According to DFT-LDA, a neutral Mo vacancy (site 1 of 2) in Mo3 S8 Ti1 [P-6m2, no. 187] (36-atom cell, chemical potentials of the pure elements) (remark: doubtful: it includes the strain energy of another functional's geometry) has a defect formation energy of 7.12 eV.

At the modified Tersoff (force field) level, a neutral monovacancy (site 2 of 2) in R8 elemental silicon [R-3, no. 148] (32-atom cell, chemical potentials of the pure elements) (remark: doubtful: it relaxed to a cell whose proportions differ from the given one's by over 8%) shows a defect formation energy of 0.37 eV.

According to rev-vdW-DF2, a neutral Se-on-W antisite in WMoSe2Te2 [P3m1] (24-atom cell, from the pure elements) has a defect formation energy of 2.91 eV.

At the MACE-MPA-0+D3(BJ) (machine-learned potential) level, a neutral Sr-on-Hf antisite in BaSrHfTiO6 [F-43m] (40-atom cell, from the pure elements) shows a defect formation energy of 7.39 eV.

According to r2SCAN meta-GGA, a neutral O interstitial in VNbC2 [R-3m] (28-atom cell, from the pure elements) has a defect formation energy of 1.98 eV.

At the DFT (PBE) level, a neutral Rb vacancy (8-fold site) in Bi3 Rb2 [Fmmm, no. 69] (in the bismuth-rich limit, using a cell of 30 atoms) shows a defect formation energy of 0.73 eV.

At the MACE-MPA-0+D3(BJ) (machine-learned potential) level, a neutral Cd vacancy (site 6 of 6) in Cd3 S1 Se2 [Cm, no. 8] (36-atom cell, chemical potentials of the pure elements) shows a defect formation energy of 2.26 eV.

At the DFT (PBEsol) level, a neutral Hf vacancy in a sheet of HfNI (under -2% of biaxial strain in its plane, 24-atom cell, from the pure elements) shows a defect formation energy of 9.32 eV.

At the DFT (PBEsol) level, a neutral O vacancy (site 3 of 4) in ordered Cd0.25Zn0.75O [P3m1, no. 156] (32-atom cell, chemical potentials of the pure elements) shows a defect formation energy of 1.88 eV.

At the PET-OMat-S (machine-learned potential) level, a neutral In vacancy (site 1 of 2) in Ga1 In2 O6 Y1 [R3, no. 146] (40-atom cell, chemical potentials of the pure elements) shows a defect formation energy of 8.11 eV.

According to PET-MAD-S 1.6 (machine-learned potential), a neutral Te vacancy (site 1 of 2) in S1 Se1 Te2 Zn4 [P3m1, no. 156] (32-atom cell, chemical potentials of the pure elements) has a defect formation energy of 3.31 eV.

At the DFT-LDA level, a neutral Se vacancy (site 3 of 4) in Mo3 Se8 Ta1 [P-6m2, no. 187] (36-atom cell, chemical potentials of the pure elements) (remark: doubtful: it includes the strain energy of another functional's geometry) shows a defect formation energy of 3.34 eV.